| Formula | Space group | Case | Method | Surface energy γ [J/m2] |
|---|---|---|---|---|
| (110)-oriented cubic HfIrSn surface | F-43m | 8.9 Å thick film | DFT (PBEsol) | 1.7 |